* scandium trialuminide (Al$_{3}$Sc) [Pm$\bar{3}$m], free-standing (111) slab, 0.24 nm thick,, thickness of 1 atomic plane: RPBE on rescaled r²SCAN geometries density of states at the Fermi level 0.955 states/(eV atom)
* molybdenum (Mo) [Im$\bar{3}$m], free-standing (110) slab, 1.12 nm thick,, 5-atomic-layer slab, ordered F adsorption on the top side at a coverage of 7.1 × 10¹⁴ atoms/cm²: RPBE on rescaled r²SCAN geometries density of states at the Fermi level (per atom of the conductor) 0.745 states/(eV atom)
* metallic rhodium (Rh) [Fm$\bar{3}$m], free-standing (111) slab, 1.1 nm thick,, 5-atomic-layer slab, ordered N adsorption on the top side at a coverage of 8 × 10¹⁴ atoms/cm²: RPBE on rescaled r²SCAN geometries (remark: functionals differ widely on its moments) density of states at the Fermi level (per atom of the conductor) 1.61 states/(eV atom)
* ruthenium monosilicide (RuSi) [Pm$\bar{3}$m], free-standing (100) slab, 1.9 nm thick,, 13-layer slab, Si-terminated on both sides: PBEsol + non-self-consistent spin-orbit coupling on rescaled r²SCAN geometries density of states at the Fermi level 0.407 states/(eV atom)
* copper (Cu) [Fm$\bar{3}$m], silicon atoms randomly occupying copper lattice sites, defect-to-lattice-site ratio 2.9:100: r²SCAN on PBEsol geometries density of states at the Fermi level 0.29 states/(eV atom)
* iridium monosilicide (IrSi) [Pnma], vacancies created by randomly removing Ir atoms, 12.0 defects per 100 lattice sites, i.e. 24% of the Ir sublattice: r²SCAN on PBEsol geometries (remark: a cell changed shape, which a film might not allow) density of states at the Fermi level 0.24 states/(eV atom)
* trimolybdenum silicide (Mo$_{3}$Si) [Pm$\bar{3}$n], vacancies created by randomly removing Mo atoms, 3.1 defects per 100 lattice sites, i.e. 4% of the Mo sublattice: LDA on PBEsol geometries density of states at the Fermi level 0.50 states/(eV atom)
* iridium (Ir) [Fm$\bar{3}$m], free-standing (110) slab, 1.09 nm thick,, 8-atomic-layer slab, ordered F adsorption on the top side at a coverage of 9.5 × 10¹⁴ atoms/cm²: PBEsol on rescaled r²SCAN geometries (remark: functionals differ widely on its moments) density of states at the Fermi level (per atom of the conductor) 1.18 states/(eV atom)
* titanium mononitride (TiN) [Fm$\bar{3}$m], chlorine atoms randomly occupying nitrogen lattice sites, 2.9 defects per 100 lattice sites, i.e. 6% of the N sublattice: LDA on PBEsol geometries density of states at the Fermi level 0.43 states/(eV atom)
* amorphous Al3Lu, melt-quenched: DFT (PBEsol) (remark: a learned potential made the glass) density of states at the Fermi level 0.48 states/(eV atom), energy above the Pm-3m crystal 0.197 eV/atom
* titanium disilicide (TiSi$_{2}$) [Fddd], free-standing (001) slab, 2.34 nm thick,, 11-atomic-layer slab, axes chosen so that a < b < c: PBEsol on rescaled r²SCAN geometries density of states at the Fermi level 0.453 states/(eV atom)
* platinum monosilicide (PtSi) [Pnma], isolated [010] nanowire with a diameter of 0.86 nm, made, modeled as a periodic Pt$_{7}$Si$_{7}$ cell of 14 atoms: PBEsol + non-self-consistent spin-orbit coupling on rescaled r²SCAN geometries (remark: partly reconstructed from the ideal cut) density of states at the Fermi level 0.346 states/(eV atom)
* ruthenium monoaluminide (RuAl) [Pm$\bar{3}$m], free-standing (100) slab, 3.13 nm thick,, 21-layer slab, Al-terminated on both sides: RPBE on rescaled r²SCAN geometries density of states at the Fermi level 0.741 states/(eV atom)
* CoSi [P213], randomly placed C atoms on Si sites, 12.0 per 100 lattice sites, or 24% of the Si sites: r²SCAN on PBEsol geometries (remark: many defects may have changed form on relaxing; not fully relaxed) density of states at the Fermi level 0.27 states/(eV atom)
* IrAl [Pm$\bar{3}$m], isolated [100] nanowire with a diameter of 0.83 nm, made, modeled as a periodic Al$_{6}$Ir$_{6}$ cell of 12 atoms: PBEsol on rescaled r²SCAN geometries density of states at the Fermi level 0.397 states/(eV atom)
* ruthenium metal (Ru) [P6$_{3}$/mmc], free-standing (0001) slab, 1.71 nm thick,, 8-atomic-layer slab, ordered F adsorption on the top side at a coverage of 7.9 × 10¹⁴ atoms/cm²: RPBE on rescaled r²SCAN geometries density of states at the Fermi level (per atom of the conductor) 0.998 states/(eV atom)
* MoSi2 [I4/mmm], randomly placed P atoms on Si sites, 3.2 per 100 lattice sites, or 5% of the Si sites: LDA on PBEsol geometries density of states at the Fermi level 0.16 states/(eV atom)
* copper dialuminide (CuAl$_{2}$) [I4/mcm], free-standing (110) slab, 3.11 nm thick,, atomic layers: 29, termination: Al on both faces, as-cut spacing to next Al layer: 1.35 Å: RPBE on rescaled r²SCAN geometries density of states at the Fermi level 0.364 states/(eV atom)
* Mo$_{3}$Al [Pm$\bar{3}$n], site-exchange disorder, chemical long-range order 0.75 on a scale from 0 for random to 1 for ordered: LDA on PBEsol geometries density of states at the Fermi level 0.57 states/(eV atom), energy above the perfect crystal 0.112 eV/atom
* a-Mo$_{30}$Si$_{45}$N$_{25}$, quenched from the melt: r²SCAN on PBEsol geometries (remark: a learned potential made the glass) density of states at the Fermi level 0.32 states/(eV atom)
* elemental silver (Ag) [Fm$\bar{3}$m], free-standing (111) slab, 2.37 nm thick,, thickness of 10 atomic planes: PBEsol + non-self-consistent spin-orbit coupling on rescaled r²SCAN geometries density of states at the Fermi level 0.277 states/(eV atom)
* nickel monoaluminide (NiAl) [Pm$\bar{3}$m], free-standing (110) slab, 1.21 nm thick,, 6-atomic-layer slab, ordered O adsorption on the top side at a coverage of 8.6 × 10¹⁴ atoms/cm²: r2SCAN meta-GGA density of states at the Fermi level (per atom of the conductor) 0.365 states/(eV atom)
* NiSi [Pnma], randomly placed B atoms on Si sites, 6.2 per 100 lattice sites, or 12% of the Si sites: DFT (PBEsol) (remark: a cell changed shape, which a film might not allow) density of states at the Fermi level 0.27 states/(eV atom)
* rhodium aluminide (RhAl) [Pm$\bar{3}$m], aluminum atoms randomly occupying rhodium lattice sites, 2.8 defects per 100 lattice sites, i.e. 6% of the Rh sublattice: LDA on PBEsol geometries density of states at the Fermi level 0.35 states/(eV atom)
* CoSi2 [Fm-3m], free-standing 1.13 nm thick (110) film, 6 atomic layers, with 5 O atoms/nm² adsorbed in an ordered layer on the top face: r2SCAN meta-GGA density of states at the Fermi level (per atom of the conductor) 0.414 states/(eV atom)
* platinum (Pt) [Fm$\bar{3}$m], free-standing (111) slab, 2.94 nm thick,, thickness of 13 atomic planes: r²SCAN on rescaled PBEsol geometries density of states at the Fermi level 2.05 states/(eV atom)
* zirconium mononitride (ZrN) [Fm$\bar{3}$m], free-standing (100) slab, 0.92 nm thick,, thickness of 4 atomic planes: PBEsol + non-self-consistent spin-orbit coupling on rescaled r²SCAN geometries density of states at the Fermi level 0.404 states/(eV atom)
* cobalt metal (Co) [P6$_{3}$/mmc], H atoms dispersed at random in the lattice interstices, 6.2 per 100 host sites, ferromagnetic initial configuration: LDA on PBEsol geometries density of states at the Fermi level 0.82 states/(eV atom)
* Al3Ti [I4/mmm], free-standing 0.79 nm thick (101) film, D022 structure, 9 atomic layers, both faces Al-terminated and cut 0.87 Å above the next Al layer: r2SCAN meta-GGA density of states at the Fermi level 0.382 states/(eV atom)
* osmium (Os) [P6$_{3}$/mmc], isolated [2$\bar{1}$$\bar{1}$0] nanowire with a diameter of 0.81 nm, made, 10 atoms per unit cell: RPBE on rescaled r²SCAN geometries (remark: functionals differ widely on its moments; its moments gain little, and may vanish with more k-points) density of states at the Fermi level 1.74 states/(eV atom)
* tantalum metal (Ta) [Im$\bar{3}$m], isolated [110] nanowire with a diameter of 0.83 nm, made, 14 atoms per unit cell: r2SCAN meta-GGA (remark: magnetic here, unlike the bulk, perhaps spuriously; functionals differ widely on its moments) density of states at the Fermi level 0.521 states/(eV atom)
* a-Rh$_{65}$C$_{35}$, quenched from the melt: r²SCAN on PBEsol geometries (remark: some light atoms bonded to each other; a learned potential made the glass) density of states at the Fermi level 0.63 states/(eV atom)